Simulation summary

Crystal; Symmetry; System; Functional; Remark; Result
hexagonal CuO; P63mc, No. 186; -; DFT-PBEsol; -; "mean density of states in a window of roughly ±0.2 eV centred on EF 1.117 states/eV per atom; mean carrier speed at the Fermi energy 2.398 10⁵ m/s"
(10-10)-oriented rhombohedral TiCrC2 surface; R-3m, No. 166; 5.1 Å film; DFT-PBE; doubtful; mean density of states in a window of roughly ±0.2 eV centred on EF 0.694 states/eV per atom
(11-20)-oriented hexagonal ordered Hf0.5Zr0.5C surface; P-6m2, No. 187; 10.0 Å film; PW91; -; mean density of states in a window of roughly ±0.2 eV centred on EF 0.396 states/eV per atom
(111)-oriented L12-ordered Fe3Pt surface; -; 4.2 Å film; PW91; -; "mean density of states in a window of roughly ±0.2 eV centred on EF 1.088 states/eV per atom; degree of spin polarisation around EF -68.64 %; largest on-site spin moment 2.885 μB"
(10-10)-oriented trigonal Ta2NbC3 surface; P-3m1, No. 164; 10.9 Å film; DFT-PBEsol; -; mean density of states in a window of roughly ±0.2 eV centred on EF 0.417 states/eV per atom
(001)-oriented pyrite-type PtBi2 surface; -; 10.1 Å film; RPBE; -; mean density of states in a window of roughly ±0.2 eV centred on EF 0.434 states/eV per atom
trigonal NbMo2; P-3m1, No. 164; -; MS2; -; mean density of states in a window of roughly ±0.2 eV centred on EF 0.836 states/eV per atom
NiSi; -; (001) surface slab, about 11 Å thick, with Pt for the outermost Ni; DFT-PBE; -; mean density of states in a window of roughly ±0.2 eV centred on EF 0.406 states/eV per atom
(110)-oriented tetragonal ordered Ti0.5Zr0.5C surface; P4/mmm, No. 123; 11.4 Å film; r2SCAN+D3(BJ)-ATM; -; mean density of states in a window of roughly ±0.2 eV centred on EF 0.193 states/eV per atom
GaSe; P63/mmc; -; DFT (LDA); -; mean density of states in a window of roughly ±0.2 eV centred on EF 0.316 states/eV per atom
(010)-oriented orthorhombic HfZr2N3 surface; Pmmn, No. 59; 6.9 Å film; DFT-PBE; doubtful; mean density of states in a window of roughly ±0.2 eV centred on EF 0.320 states/eV per atom
monoclinic ordered Hf0.5Ti0.5Ge0.5Si1.5; C2, No. 5; -; optB88-vdW; -; mean density of states in a window of roughly ±0.2 eV centred on EF 0.349 states/eV per atom
(100)-oriented MnP-type MoAs surface; Pnma, No. 62; 12.1 Å film; DFT-r2SCAN; -; mean density of states in a window of roughly ±0.2 eV centred on EF 0.704 states/eV per atom
(010)-oriented orthorhombic TaWSi4 surface; Cmmm, No. 65; 8.0 Å film; PW91; -; mean density of states in a window of roughly ±0.2 eV centred on EF 0.381 states/eV per atom
CuSe; -; (110) surface slab, about 8 Å thick; DFT-r2SCAN; -; mean density of states in a window of roughly ±0.2 eV centred on EF 0.808 states/eV per atom
rhombohedral ordered W0.75Mo0.25; R-3m, No. 166; -; DFT-PBE; -; "mean density of states in a window of roughly ±0.2 eV centred on EF 0.496 states/eV per atom; mean carrier speed at the Fermi energy 7.533 10⁵ m/s"
(010)-oriented orthorhombic TiTaSi4 surface; Amm2, No. 38; 7.1 Å film; DFT-PBEsol; -; mean density of states in a window of roughly ±0.2 eV centred on EF 0.449 states/eV per atom
YPt2Ga2; I4/mmm; -; DFT-PBE; -; mean density of states in a window of roughly ±0.2 eV centred on EF 0.505 states/eV per atom
(100)-oriented monoclinic Ni2Cu5 surface; C2/m, No. 12; 4.1 Å film; DFT-r2SCAN; doubtful; mean density of states in a window of roughly ±0.2 eV centred on EF 0.755 states/eV per atom
(110)-oriented face-centered cubic Ru surface; -; 6.7 Å film; DFT-PBEsol; -; mean density of states in a window of roughly ±0.2 eV centred on EF 1.232 states/eV per atom
CuGaAl; -; (110) film, about 8 Å thick, with Si for the outermost Al; DFT-PBEsol; -; mean density of states in a window of roughly ±0.2 eV centred on EF 0.405 states/eV per atom
WRuN; P4/nmm; (100) surface, 7.1 Å film; PBE+rVV10L; -; mean density of states in a window of roughly ±0.2 eV centred on EF 0.665 states/eV per atom
(010)-oriented orthorhombic HfZr2CN2 surface; Immm, No. 71; 9.2 Å film; DFT-PBE; -; mean density of states in a window of roughly ±0.2 eV centred on EF 0.246 states/eV per atom
(10-10)-oriented rhombohedral PtAu surface; R-3m, No. 166; 4.1 Å film; DFT-r2SCAN; -; mean density of states in a window of roughly ±0.2 eV centred on EF 0.926 states/eV per atom
Ta; -; (001) film, about 10 Å thick, with Fe for the outermost Ta; DFT-PBEsol; -; "mean density of states in a window of roughly ±0.2 eV centred on EF 1.598 states/eV per atom; degree of spin polarisation around EF -20.21 %; largest on-site spin moment 1.940 μB"
(111)-oriented cubic IrAl3 surface; Pm-3m, No. 221; 6.7 Å film; DFT-r2SCAN; doubtful: the k-mesh, or the interpolation on it, may be too coarse; mean density of states in a window of roughly ±0.2 eV centred on EF 0.398 states/eV per atom
(010)-oriented orthorhombic NbPt2 surface; Immm, No. 71; 6.0 Å film; DFT-PBE; -; mean density of states in a window of roughly ±0.2 eV centred on EF 1.196 states/eV per atom
(110)-oriented tetragonal TiTaRu2 surface; P4/mmm, No. 123; 6.5 Å film; AM05; doubtful; mean density of states in a window of roughly ±0.2 eV centred on EF 0.756 states/eV per atom
mackinawite (FeS); -; -; PBE+rVV10L; -; "mean density of states in a window of roughly ±0.2 eV centred on EF 0.535 states/eV per atom; mean carrier speed at the Fermi energy 3.044 10⁵ m/s"
(10-10)-oriented trigonal PtCu5 surface; P-3m1, No. 164; 9.1 Å film; DFT-r2SCAN; -; mean density of states in a window of roughly ±0.2 eV centred on EF 0.357 states/eV per atom
SrCo2Ge2; I4/mmm; (101) surface, 3.7 Å film; DFT-PBE; -; mean density of states in a window of roughly ±0.2 eV centred on EF 1.041 states/eV per atom
InAlPSb; P3m1; -; r2SCAN+D3(BJ); -; mean density of states in a window of roughly ±0.2 eV centred on EF 0.035 states/eV per atom